Computed values

| crystal | symmetry | system | theory | remark | result |
|---|---|---|---|---|---|
| calcium dihydrogen pyrophosphate | No. 15 | neutral Ca vacancy, Ca-rich | r2SCAN | - | E_f (unrelaxed) 13.43 eV; change in net magnetic moment 2 Bohr magnetons |
| Na2MgSn | No. 194 | (10-11) slab, terminated by Na over NaMg | r2SCAN | - | workfunction 2.69 eV |
| Hf2MnCo | No. 123 | (102) slab, terminated by Hf2MnCo over Hf2MnCo | r2SCAN | - | direction-averaged surface stress (tensile positive) 1.0 N/m |
| Li5ReO6 | No. 12 | S atom occupying an O lattice site, site 4i at 0.27 0 0.73, in the growth that favours it most | r²SCAN with HSE06 band edges | further charges may be stable | energy of formation for net charge -2 with the electron chemical potential at the VBM 9.92 eV |
| manganese(II) selenite | No. 14 | (011) slab, terminated by O over Mn and SeO2 | r²SCAN+U | - | outward displacement of the outermost O atoms relative to the slab centre -0.06 Å |
| Na4Fe2O5 | P21/c | (10-2) surface, ending in O over Na | r²SCAN+U | - | surface energy σ 1.10 J m⁻² |
| Na14Cd2O9 | P-3 | Na on Cd's site | r²SCAN with HSE06 band edges | further charges may be stable | number of unpaired electrons in the 0 charge state 1; number of unpaired electrons in the -1 charge state 0.00 |
| Heusler Co2TiSn | No. 225 | (111) slab, terminated by a half layer of Ti over Co | r2SCAN | - | workfunction 3.41 eV |